1. diamond cubic elemental silicon (space group No. 227), complex formed by F in an interstitial position and a substitutional Ge atom, net spin 1 μB at charge 0 and 0 μB at charge -1, in a metastable form at charge -1: HSE06 (remark: one charge is never the lowest (negative U); it has rearranged away from the named sites; the pair isn't bound at some charges; one charge would lose its carrier to a band; from an extrapolated curve; such barriers missed their lab check, and real ones can be far lower) classical capture barrier from the configuration-coordinate curves (hole capture at charge -1) 1.78 eV
2. O interstitial near the interfaces of ZrO2 on SiO2 on Si(001), 1.5 Å into the amorphous SiO2 from interface 3, the second interface of SiO2 with ZrO2, bonded to 1 O + 1 Si at charge 0, bonded to 2 Si at charge -2: HISS (remark: one site in one model; not converged with the cell's size; the same calculation in HSE06 missed its lab check) effective correlation energy U (charge -1) -1.30 eV
3. intermediate in the aqueous oxidation of the Si-Si bond of Si(OH)F-Si on an edge of a ten-atom cage cut from silicon and capped with H, as on a (100) face (a cluster model of silicon) by H2O2 with NH3, 3 further explicit waters, etchant at 1 mol/L, its parts already together, multistep oxidation; at this point: adduct: ωB97M-V/SMD//B3LYP-D4 Si-Si Wiberg bond order (bond to the leaving group) 0.86, intrinsic atomic orbital charge on the central Si 1.16 e, intrinsic atomic orbital charge on the leaving Si -0.04 e
4. polar Pca2₁ ZrO2 with cation-site Sc and anion-site Cl fractions of 6.25% and 3.12% respectively, stress-free, one quasi-random Zr30Sc2O62Cl2 cell: PBEsol (remark: not checked against measurements) Hill bulk modulus 192 GPa, Hill shear modulus 97 GPa
5. trimethylsilylated α-cristobalite SiO2(101), with 2.4 OSiMe3 and 2.4 OH per nm², reaction O-H* + InMe3 → O-InMe2* + CH4 (first ligand exchange), 1.63 nm² cell: RPBE//r2SCAN+rVV10 (remark: not checked against measurements) adsorption energy before reaction (negative if bound) 1.34 eV, reaction energy (from the separated reactants to the separated products) 0.43 eV, reaction energy (from the separated reactants to the separated products, at the best site found) -0.41 eV, reaction energy (from the separated reactants to the adsorbed products, before desorption) 0.58 eV, desorption energy of the gaseous product -0.15 eV
6. wurtzite ZnO (space group P63mc), Pd on Zn's site, charge +1, spin 3/2, about C3v symmetry, nucleus: O with 4 Zn at 1.95 to 1.98 Å, 4.99 Å from the atom with the most spin, mean of 6 alike: HSE06 principal ¹⁷O hyperfine value (smallest in size) -0.22 MHz, principal ¹⁷O hyperfine value (middle in size) -0.25 MHz, principal ¹⁷O hyperfine value (largest in size) -1.81 MHz, core-polarization part of the isotropic ¹⁷O hyperfine coupling 0.38 MHz
7. the gas-phase protolysis SiCl3I + HI → SiCl2I2 + HCl: ωB97X-D3(BJ) activation entropy at 298 K and 1 bar (from separated reactants, singlet path) -139.2 J/(mol K), zero-point contribution to the activation enthalpy (from separated reactants, singlet path) -0.5 kJ/mol
8. Ge–O bond cleavage of the Ge(GeH3)(OH)2–OGeH3 cluster (native GeOx model) by H3PO4 in water, 3 further explicit waters, etchant at 1 mol/L, associative path: LC-ωPBE-D3(BJ)/SMD//B3LYP-D4 (remark: this method missed its lab check; the change with temperature is unreliable) log10 of the Eyring rate per bond in s⁻¹ (80 °C, 1 mol/L of etchant) 4.1, log10 of the Eyring rate per bond in s⁻¹ (160 °C, 1 mol/L of etchant) 3.6
9. Ni2Al3 (space group No. 164), O at a vacancy of Ni near Ni on Al's site, replacing one 2d Al atom: RPBE + defect scattering theory (remark: not checked against measurements; another form has nearly the same energy) residual resistivity in the dilute limit (averaged over directions) 35.8 μΩ cm per at.%
10. zinc-blende aluminum monophosphide, substitutional Pb on the Al site: HSE06 distance from the Pb atom to its nearest neighbour, P (charge +1) 2.56 Å, displacement of the Pb atom from the lattice site (charge +1) 0.07 Å
11. amorphous gallium-zinc oxide (2:1 Ga:Zn), O atom (neighbours Ga at 1.88 Å (which has 4 O), Ga at 1.88 Å (4 O), Ga at 2.03 Å (5 O); 3.34 Å from the defect) at an O vacancy (charge 0; the missing O was bonded to 2 Ga and 2 Zn; nearest metals Zn at 2.1 Å, Ga at 2.2 Å, Ga at 2.2 Å, Zn at 2.3 Å and Ga at 3.5 Å), 1 eV broadening, energy scale calibrated to ZnO's measured peak: r2SCAN with a full core hole (remark: such values missed their lab check; a learned potential made the glass) onset of the O K-edge absorption (where the cross-section reaches 0.25 Mb) 532.39 eV, centroid of the O K-edge absorption (over 528 to 548 eV) 538.68 eV, peak energy of the O K-edge absorption (1st of 2 peaks) 534.1 eV, peak energy of the O K-edge absorption (2nd of 2 peaks) 539.9 eV
12. non-crystalline GeSe, reaction Ge-Se + HCl → Ge-Cl + H-Se of one molecule with one Ge-Se bond, at one 2.4 Å bond picked as typical, with the attacked Ge bonded to 4 Se, and the leaving Se to 2 Ge at an angle of 98° to the bond, at the transition state: r2SCAN+rVV10 (remark: a learned potential made the glass; the highest of 2 saddles; a higher saddle may lie on the way) distance from the attacked Ge to the leaving Se 2.58 Å, distance from the attacked Ge to the molecule's Cl 2.75 Å, distance from the molecule's Cl to the transferred H 2.64 Å, distance from the leaving Se to the transferred H 1.49 Å